HSE06 gives Ge on Si's site next to a vacancy of Si in β-Si3N4 (P63/m) (in its lowest form at each charge) (remark: the supercell may bias an open shell's anisotropy; not checked against measurements) a change in formation energy per unit tensile biaxial strain in the (001) plane for charge state -1 with the Fermi level at the valence band maximum of -4 meV/%, a rate of change of the formation energy with uniaxial-stress tensile strain along [100], q = -1, Fermi energy at the valence band edge, lowest value over orientations of -57 meV/% and a strain coefficient of the formation energy (tension positive) for uniaxial loading along [100] with free lateral relaxation, most positive over orientations, charge -1, Fermi level at EV of 105 meV/%. HSEsol predicts that the Zn_{Si} defect in α-quartz SiO2 (No. 154) (lowest formation energy configuration for each q) (remark: the supercell may bias an open shell's anisotropy; not checked against measurements) has a change in formation energy per unit tensile biaxial strain in the (001) plane for charge state -1 with the Fermi level at the valence band maximum of -48 meV/%, a rate of change of the formation energy with uniaxial-stress tensile strain along [100], q = -1, Fermi energy at the valence band edge, lowest value over orientations of -29 meV/% and a strain coefficient of the formation energy (tension positive) for uniaxial loading along [100] with free lateral relaxation, most positive over orientations, charge -1, Fermi level at EV of -6 meV/%. HSEsol gives a vacancy of Al next to interstitial H in alpha-Al2O3 (R-3c) (in its lowest form at each charge) (remark: the supercell may bias an open shell's anisotropy; not checked against measurements) a change in formation energy per unit tensile biaxial strain in the (001) plane for charge state -1 with the Fermi level at the valence band maximum of -123 meV/%, a rate of change of the formation energy with uniaxial-stress tensile strain along [100], q = -1, Fermi energy at the valence band edge, lowest value over orientations of -51 meV/% and a strain coefficient of the formation energy (tension positive) for uniaxial loading along [100] with free lateral relaxation, most positive over orientations, charge -1, Fermi level at EV of -29 meV/%. DD-r²SCAN gives F_{O}-Mg_{Ga} in monoclinic Ga2O3 (lowest formation energy configuration for each q) (remark: the supercell may bias an open shell's anisotropy; not checked against measurements) a change in formation energy per unit tensile biaxial strain in the (001) plane for charge state +1 with the Fermi level at the valence band maximum of -69 meV/% and a ∂E_form/∂ε for [100] uniaxial loading with free lateral relaxation, tensile strain positive, charge +1, Fermi energy at the VBM of -8 meV/%. HSE06 predicts that the V_{Hf} defect in HfO2 (No. 29) (lowest formation energy configuration for each q) (remark: a doubtful state; not checked against measurements) has a change in formation energy per unit tensile biaxial strain in the (001) plane for charge state -4 with the Fermi level at the valence band maximum of -167 meV/% and a ∂E_form/∂ε for [100] uniaxial loading with free lateral relaxation, tensile strain positive, charge -4, Fermi energy at the VBM of 18 meV/%. r²SCAN gives F on O's site next to N on O's site in InGaZnO4 (P2/m) (with its cations ordered, in its lowest form at each charge) (remark: the pair may not be bound; the supercell may bias an open shell's anisotropy; not checked against measurements) a change in formation energy per unit tensile biaxial strain in the (001) plane for charge state +3 with the Fermi level at the valence band maximum of 85 meV/% and a ∂E_form/∂ε for [100] uniaxial loading with free lateral relaxation, tensile strain positive, charge +3, Fermi energy at the VBM of -1 meV/%.